{"compound": "Si–Si oxidation reaction between the HO2⁻ anion and the SiH2(OH)–SiH3 molecular cluster model of silicon in water", "system": "3 further explicit waters, etchant at 1 mol/L, multistep oxidation", "method": "DLPNO-CCSD(T)/CBS//B3LYP-D4 plus ωB97M-V/SMD solvation", "remark": "this method missed its lab check", "free energy of the pre-reaction complex with respect to the isolated reactants at 25 °C [kJ/mol]": -10.7, "activation free energy from the separated reactants to the first transition state (Si–O bond formation) at 25 °C [kJ/mol]": 19.5, "Gibbs energy of the addition intermediate at 25 °C measured from the isolated reactants [kJ/mol]": -1.1, "second transition-state free energy at 25 °C for silicon–oxygen bond formation with hydrogen transfer and cleavage of the Si–Si and O–O bonds, referenced to infinitely separated reactants [kJ/mol]": 12.2, "ΔG of the product complex vs. separated reactants (25 °C) [kJ/mol]": -553.4}
{"compound": "H-terminated Si(100)-(2×1) (one H per dimer atom)", "system": "etch step (*Si)2(*SiH)SiCl + H2O(g) → (*Si)2SiCl(OH) + *SiH2 (H2O breaking the Si-Si dimer bond), 1.18 nm² cell", "method": "HSE06-D3(BJ)//r2SCAN+rVV10 with a ωB97M-V cluster correction", "remark": "r2SCAN+rVV10 missed its lab check on barriers", "energy barrier from the adsorbed reactants to the transition state [eV]": 1.37, "transition-state energy relative to the separated reactants [eV]": 1.15, "Ea,rev [eV]": 2.14, "overall Ea (max. rise from any state to a later state) [eV]": 1.37}